{"compound": "LiNa2As", "space_group": "P63/mmc, #194", "method": "PBEsol", "elastic Debye temperature [K]": 341.3}
{"compound": "Sn2PbHgTe4", "space_group": "P2/m, #10", "method": "PBEsol", "elastic Debye temperature [K]": 145.2}
{"compound": "MgPdPtZr", "space_group": "F-43m, #216", "method": "PBEsol", "elastic Debye temperature [K]": 255.4}
{"compound": "PbCu2STeSe", "space_group": "P21, #4", "method": "PBEsol", "elastic Debye temperature [K]": 123.5}
{"compound": "NiTiHfSi3", "space_group": "Amm2, #38", "method": "PBEsol", "elastic Debye temperature [K]": 394.9}
{"compound": "La2SbAs", "space_group": "R-3m", "method": "PBEsol", "elastic Debye temperature [K]": 249.3}
{"compound": "Ni4GaAlSn2", "space_group": "Pmmm", "method": "r2SCAN", "elastic Debye temperature [K]": 317.0}
{"compound": "Ba2MgP2", "space_group": "Cmc21", "method": "PBEsol", "elastic Debye temperature [K]": 263.6}
{"compound": "Ca4AsSbO", "space_group": "I4mm", "method": "PBEsol", "elastic Debye temperature [K]": 362.5}
{"compound": "Rb4AuBr3", "space_group": "Cmmm", "method": "PBEsol", "elastic Debye temperature [K]": 122.6}
{"compound": "AlGa4TlP6", "space_group": "P3m1, #156", "method": "PBEsol", "elastic Debye temperature [K]": 377.2}
{"compound": "Pb6SeTe5", "space_group": "C2/m", "method": "PBEsol", "elastic Debye temperature [K]": 187.1}
{"compound": "Rb2VCl3F", "space_group": "Immm", "method": "PBEsol", "remark": "not the ground state", "elastic Debye temperature [K]": 227.7}
{"compound": "CsAgH3", "space_group": "I4/mmm", "method": "PBEsol", "elastic Debye temperature [K]": 150.5}
{"compound": "MgHfPtZn", "space_group": "F-43m", "method": "PBEsol", "elastic Debye temperature [K]": 270.8}
{"compound": "Cu2Ti", "space_group": "Fd-3m, #227", "method": "SevenNet-l3i5 (machine-learned potential)", "elastic Debye temperature [K]": 371.3}
{"compound": "WLi2OF5", "space_group": "Cm, #8", "method": "PBEsol", "elastic Debye temperature [K]": 387.9}
{"compound": "PbSi7", "space_group": "Cmm2, #35", "method": "r2SCAN", "elastic Debye temperature [K]": 388.7}
{"compound": "PbCdCu2STe3", "space_group": "Cm, #8", "method": "PBEsol", "elastic Debye temperature [K]": 174.4}
{"compound": "VMo", "space_group": "Pm-3m", "method": "BEEF-vdW", "elastic Debye temperature [K]": 399.8}
{"compound": "AlW", "space_group": "P4/nmm, #129", "method": "r2SCAN", "elastic Debye temperature [K]": 432.3}
{"compound": "Sr3CaS4", "space_group": "P4/mmm, #123", "method": "PBEsol", "elastic Debye temperature [K]": 358.5}
{"compound": "AlScYAg", "space_group": "F-43m, #216", "method": "PBEsol", "elastic Debye temperature [K]": 290.2}
{"compound": "NaGeCl3", "space_group": "R3c, #161", "method": "GAM", "elastic Debye temperature [K]": 143.4}